First-principles data

formula & space group & case & method & remark & Sb-Te bond length (most elongated bond of this type) under a tensile strain of 7.5% [Å] & Sb-Te bond length (most elongated bond of this type) under a tensile strain of 10% [Å] & Sb-Te bond length (most elongated bond of this type) under a tensile strain of 12.5% [Å] & Sb-Te bond length (most elongated bond of this type) under a tensile strain of 13.8% [Å] & Sb-Te bond length (most elongated bond of this type) under a tensile strain of 15% [Å] & Sb-Te bond length (most elongated bond of this type) under a tensile strain of 17.5% [Å] \\
\hline
antimony telluride (Sb$_2$Te$_3$) & R$\bar{3}$m & tetradymite structure, uniaxial tensile stress along [2$\bar{1}$$\bar{1}$0] & r2SCAN+rVV10 & past the first instability in r2SCAN+rVV10 & 3.212 & 3.232 & 3.246 & 3.250 & 3.256 & 3.274 \\